Calculated properties

GGA-PBEsol gives Hf₃PbO₈ (Immm) (remark: doubtful: the cell and its end members may not have kept one structure) a PbO₂–HfO₂ mixing energy (P42/mnm endmembers as reference) of 22.98 meV atom⁻¹.

r²SCAN+rVV10 gives HfPbO₄ (I4₁md) (remark: doubtful: the cell and its end members may not have kept one structure) a PbO₂–HfO₂ mixing energy (P42/mnm endmembers as reference) of 33.00 meV atom⁻¹.